First-principles data

a-SiO2 (4.1 OH/nm²), reaction O-H* + O-La(C5H5)2* → (O)2La(C5H5)* + CpH (later ligand exchange; following O-H* + LaCp3 → O-La(C5H5)2* + CpH; the grafted La is bonded to one O and two OH of the surface), lateral cell size 1.45 nm²; r2SCAN+rVV10 (remark: one patch of a glass that a learned potential made); zero-point correction to the activation barrier: -0.17 eV; zero-point correction to the reaction energy (to the separated products): -0.05 eV
Ge(111) with a monolayer of H (one on each outermost Ge atom), etch step (*Ge)SiCl3 + HF(g) → *GeH + SiCl3F(g) (HF breaking the last Si-Ge back bond), 1.25 nm² slab model; r2SCAN+rVV10; zero-point correction to the activation barrier (from the adsorbed state): -0.12 eV; zero-point correction to the transition-state energy (relative to the separated reactants): -0.08 eV; zero-point correction to the adsorption energy before reaction: 0.04 eV; zero-point correction to the reaction energy (from the separated reactants to the separated products): 0.01 eV
hydroxylated α-Al2O3(0001) with 15.3 bridging OH per nm², reaction O-H* + O-Mg(OH)* → (O)2Mg* + H2O (condensation; following O-H* + MgCp2 → O-Mg(C5H5)* + CpH and then O-Mg(C5H5)* + H2O → O-Mg(OH)* + CpH; the grafted Mg is bonded to one O and two OH of the surface), lateral cell size 1.37 nm²; r2SCAN+rVV10; zero-point correction to the activation barrier: -0.08 eV; zero-point correction to the reaction energy (to the separated products): -0.08 eV
Si(100)-(2×1), with one Cl on each dimer atom, etch step (*Ge)SiCl3 + *Si-Cl → *Ge-*Si + SiCl4(g), where the two that stay were already bonded before the step (SiCl4 leaving, with a neighbour's Cl; once the site has reacted with 2 Cl2; Ge in place of two of the site's Si neighbours), 1.18 nm² cell; r2SCAN+rVV10 (remark: includes the strain of a crowded layer); zero-point correction to the activation barrier: -0.03 eV; zero-point correction to the reaction energy (to the separated products): -0.03 eV